Simulation summary

zinc blende indium arsenide, cadmium-on-indium substitution, q = -1, n$_{def}$ = 1 × 10²⁰ cm⁻³, no scattering by free carriers; HSE06 (partly with r2SCAN force constants) + T-matrix and Boltzmann transport (remark: the same calculation in r2SCAN missed its lab check on dopants that give free carriers); mean rate of pure mass-difference scattering of phonons by defects at 0.5 THz 2.5e-05 ns⁻¹; mean rate of pure mass-difference scattering of phonons by defects at 1 THz 0.00069 ns⁻¹; mean rate of pure mass-difference scattering of phonons by defects at 1.5 THz 0.013 ns⁻¹; mean rate of pure mass-difference scattering of phonons by defects at 2 THz 0.028 ns⁻¹
indium gallium zinc oxide (R3m), silver-on-gallium substitution, ordered cell, neutral defect density 1e20 cm⁻³; HSE06 (partly with r2SCAN force constants) + T-matrix and Boltzmann transport (remark: the same calculation in r2SCAN missed its lab check; the real, disordered material conducts heat much less well); mean rate of pure mass-difference scattering of phonons by defects at 0.5 THz 0.0017 ns⁻¹; mean rate of pure mass-difference scattering of phonons by defects at 1 THz 0.028 ns⁻¹; mean rate of pure mass-difference scattering of phonons by defects at 1.5 THz 0.17 ns⁻¹; mean rate of pure mass-difference scattering of phonons by defects at 2 THz 0.49 ns⁻¹; mean rate of pure mass-difference scattering of phonons by defects at 3 THz 0.90 ns⁻¹; mean rate of pure mass-difference scattering of phonons by defects at 4 THz 12 ns⁻¹
4H-SiC (P63mc), Ta on C's site, 4H polytype, quasi-cubic (k) C site, charge +2, 1 unpaired electron, Ta relaxed off the site, no free-carrier scattering, 1e20 defects/cm³; HSE06 (partly with r2SCAN force constants) + T-matrix and Boltzmann transport (remark: the same calculation in r2SCAN missed its lab check on dopants that give free carriers; leaves out scattering by the defect's spin or reorientation; from a small supercell, whose images affect the defect strongly); mean rate of pure mass-difference scattering of phonons by defects at 2 THz 4.1 ns⁻¹; mean rate of pure mass-difference scattering of phonons by defects at 3 THz 49 ns⁻¹; mean rate of pure mass-difference scattering of phonons by defects at 4 THz 660 ns⁻¹; mean rate of pure mass-difference scattering of phonons by defects at 6 THz 150 ns⁻¹; mean rate of pure mass-difference scattering of phonons by defects at 8 THz 64 ns⁻¹; mean rate of pure mass-difference scattering of phonons by defects at 12 THz 80 ns⁻¹
c-silicon, tellurium at a substitutional site, defect conc. 1E20/cm³, charge 0; r2SCAN + T-matrix and Boltzmann transport (remark: this method missed its lab check; rough, as its electronic state depends on the k-points; sensitive to a small gap between the defect's levels); mean rate of pure mass-difference scattering of phonons by defects at 1 THz 0.40 ns⁻¹; mean rate of pure mass-difference scattering of phonons by defects at 1.5 THz 2.8 ns⁻¹; mean rate of pure mass-difference scattering of phonons by defects at 2 THz 17 ns⁻¹; mean rate of pure mass-difference scattering of phonons by defects at 3 THz 330 ns⁻¹; mean rate of pure mass-difference scattering of phonons by defects at 4 THz 88 ns⁻¹; mean rate of pure mass-difference scattering of phonons by defects at 6 THz 63 ns⁻¹
zincite (zinc oxide), platinum-on-zinc substitution, q = -1, S = 1/2, Pt relaxed off-site, no electron-phonon scattering, defect density 1e20 cm⁻³; r2SCAN + T-matrix and Boltzmann transport (remark: this method missed its lab check on dopants that give free carriers; leaves out scattering by the defect's spin or reorientation; the longest shear waves are probably too slow); mean rate of pure mass-difference scattering of phonons by defects at 0.5 THz 0.053 ns⁻¹; mean rate of pure mass-difference scattering of phonons by defects at 1 THz 1.0 ns⁻¹
cubic zinc telluride, germanium-on-tellurium substitution, q = -2, n$_{def}$ = 1 × 10²⁰ cm⁻³, no scattering by free carriers; r2SCAN + T-matrix and Boltzmann transport (remark: this method missed its lab check on dopants that give free carriers; the change in the bonds probably reaches beyond the atoms calculated); mean rate of pure mass-difference scattering of phonons by defects at 0.5 THz 0.016 ns⁻¹; mean rate of pure mass-difference scattering of phonons by defects at 1 THz 0.33 ns⁻¹; mean rate of pure mass-difference scattering of phonons by defects at 1.5 THz 3.1 ns⁻¹; mean rate of pure mass-difference scattering of phonons by defects at 2 THz 8.4 ns⁻¹